Q: What does HSE06, of the electrons alone, at long wavelengths give for orthorhombic Zr3N4?
A: The optical anisotropy Δn is 0.136 and the refr. index is 2.946.
When Zr3N4 (phase not stated) is measured, the refractive index is 3.2.